Computed values

Within PBEsol+DMFT, Co3Cu (P-6m2, hexagonal) is found to have a largest screened d-shell local moment in the paramagnetic phase of 0.999 μB and a maximum instantaneous local moment of a d shell of 1.636 μB. Within PET-OMat-S (machine-learned potential), the Sb_Mo defect in A15 Mo3Ge (1 out of 24) is found to have an energy of substitution of 2.86 eV. Within PET-OMat-S (machine-learned potential), Sr2ZnPAs (Cmc21) is found to have a cell volume per atom of 26.7 Å3/atom. Within DFT-HSE06, HfFe2Al (Immm, orthorhombic) (remark: doubtful: the cell isn't fully relaxed) is found to have a cell volume per atom of 13.7 Å3/atom.